hybrid DFT (HSE06) gives substitutional Au on the Al site in 2H-AlN (charge state -1, total spin 1/2, approximate point group C3v) a sum of Al atomic spin populations of 0.02 electrons, a sum of Au atomic spin populations of 0.40 electrons and a sum of N atomic spin populations of 0.58 electrons.
DFT (r2SCAN) gives a Ga atom (neighbours O at 1.81, 1.82 and 1.84 Å; H at 1.59 Å; nearest metal Ga at 3.04 Å; 1.59 Å from the defect) at an O vacancy holding two H (charge 0; as two H on metals; the missing O was bonded to 3 Ga; nearest metals Ga at 1.7 Å, Ga at 1.9 Å, Ga at 2.0 Å, Ga at 3.2 Å and Zn at 3.2 Å) in gallium zinc oxide (amorphous, 5 Ga per 1 Zn) (remark: not checked against measurements; a learned potential made the glass; includes a lasting rearrangement of the glass; with the core hole its sign may differ) a Ga 1s binding energy shift in the initial-state approximation, relative to the Ga mean in the pristine film of 0.33 eV and a ΔEB(Ga 1s, initial state) with respect to the same site in the defect-free cell of 0.23 eV.
DFT (r2SCAN) gives V migration by the vacancy mechanism in RuSi (Pm-3m) (on Si's site, paired with a vacancy of Si, rich limits set by the pure elements or spontaneous vacancies, ignoring other compounds) (remark: this method missed its lab check; the lone guest isn't fully relaxed; diffusion in real samples may be far faster) an activation energy of diffusion with equilibrium vacancies, Ru-rich of 3.91 eV and an activation energy of diffusion with equilibrium vacancies, Si-rich of 4.18 eV.
PBEsol ΔSCF on r2SCAN+rVV10 geometries gives a C atom (in C7H9Mn; bonded to H, 2 C and Mn; one of 4 alike) of the adsorbed product of the step Si-H* + Mn(EtCp)2 → Si-Mn(EtCp)* + EtCpH on hydrogen-passivated Si(100)-2×1 surface with a single H on every dimer atom (adsorbed at an areal density of 0.85/nm²) (remark: its lab check passed, but had no case like this; the product may have lower forms) an EB(C 1s) (adsorbate-free surface E_vac = 0, calibrated to one experimental line) of 289.51 eV.
a mean-field microkinetic model on optB88-vdW//rev-vdW-DF2 (worse than guessing on published processes) gives thermal ALD of W on W(110) from WCl5, then CH3CH2I, then H2 (doses: 10 Pa for 2 s then 100 Pa for 10 s then 100 Pa for 10 s, with 5 s purges) (remark: this model missed its lab check; depends on steps whose barriers are unknown; no growth of W; that may be false, as this functional puts deposition too far uphill) a net W gain per ALD cycle at a substrate temperature of 100 °C of 0.00 atoms/nm², a net W gain per ALD cycle at a substrate temperature of 200 °C of 0.00 atoms/nm² and a net W gain per ALD cycle at a substrate temperature of 300 °C of 0.00 atoms/nm².
DFT-LDA predicts that polar orthorhombic (Pca21) HfO2 with La on 3.12% of the cation sites and P on 3.12% of the cation sites (stress-free, one quasi-random Hf30LaPO64 cell, uniform polarization reversal through the tetragonal structure) (remark: not checked against measurements; the tetragonal structure is distorted) has a polarisation switching barrier of 35.2 meV per formula unit, an energy of the switched state relative to the initial state, with the dopant sites unchanged of -11.4 meV per formula unit and a spontaneous polarisation along c, taken as half the switched charge of 49.4 μC/cm2.
r2SCAN+rVV10 gives Ba-substituted polar orthorhombic ZrO2 with Ba on 6.25% of cation sites and 3.12% of the O sites vacant to compensate it (+2% biaxially strained (001) film, disorder represented by a single Zr30Ba2O62 SQS, concerted polarization flip via Pbcm as the oxygens pass between cations from one side of their plane to the other) (remark: this method missed its lab check; real films switch at far lower fields) an ideal coercive field from the steepest point of the switching energy profile, forward of 14.4 MV/cm and an ideal coercive field from the steepest point of the switching energy profile, backward of 14.4 MV/cm.
rev-vdW-DF2//r2SCAN+rVV10 gives the reaction Cu(tfac)* + Cl* → Cu vacancy + CuCl(tfac)(g) (tfac = trifluoroacetylacetonate) at a top Cu atom (originally bonded to 4 Cl) on (001)-oriented CuCl2 surface (surface unit cell of 1.67 nm²) (remark: not checked against measurements; a lower magnetic state may exist; its electronic state is in doubt) a desorption energy of the etching product of 1.43 eV.
r2SCAN+rVV10 predicts that a ferroelectric Pca2_1 Hf0.5Zr0.5O2(111) film sandwiched between Ru(0001) electrodes under short-circuit conditions (6 cation planes thick, ordered alloy, hcp Ru strained to fit the film, abrupt single-domain model, polarization counted from cubic fluorite, with Zr in place of all the outermost cations at its top interface, polarized toward the top interface) (remark: not checked against measurements) has an Ez in the film (+z along the out-of-plane polarization) of 1.9 MV/cm.
transition-state theory on r2SCAN+rVV10 predicts that a single Mn adatom at an A step (with a square microfacet) of Mg(0001) (remark: this method missed its lab check on barriers; the adatom is metastable, as it's lower once it enters or rearranges the surface) has a periphery-diffusion hopping rate per path along the foot of the step at 25 °C of 3.7e+06 s⁻¹, a periphery-diffusion hopping rate per path along the foot of the step at 100 °C of 5.8e+07 s⁻¹, a periphery-diffusion hopping rate per path along the foot of the step at 250 °C of 1.3e+09 s⁻¹ and a periphery-diffusion hopping rate per path along the foot of the step at 400 °C of 7.3e+09 s⁻¹.
r2SCAN+rVV10 gives the reaction Pb* + 2 F* + pyridine(g) → Pb vacancy + PbF2(py)(g) (py = pyridine) at a top Pb atom (originally bonded to 7 F) on (111) surface of β-PbF2 (surface unit cell of 1.35 nm²) (remark: not checked against measurements; the vacancy's form may be peculiar to r2SCAN+rVV10) an overall ΔE per removed atom of 1.85 eV.
optB86b-vdW on r2SCAN geometries predicts that Cr migration by the vacancy mechanism in RhAl (Pm-3m) (on Rh's site, paired with a vacancy of Rh) (remark: not checked against measurements) has a vacancy–solute binding energy, positive for attraction of 0.08 eV.